| Crystal | System | Method | Remark | Initial-state Zn 1s binding energy relative to the average for zinc in the defect-free film [eV] | ΔE_B(Zn 1s, initial state) with respect to the same site in the defect-free cell [eV] |
|---|---|---|---|---|---|
| InGaZnO4 (amorphous) | Zn atom (bonded to 4 O; to 5 O without the defect; 2.44 Å from the defect) at an O vacancy holding one H (charge +1; as H on metal; the missing O was bonded to 1 In, 1 Ga and 2 Zn; nearest metals Ga at 1.9 Å, Zn at 2.3 Å, Zn at 2.4 Å, In at 2.5 Å and Zn at 3.2 Å) | r2SCAN meta-GGA | not checked against measurements; a learned potential made the glass; without the cell's charged background, about 0.2 eV higher per unit of positive charge; with the core hole its sign may differ | 0.42 | 0.34 |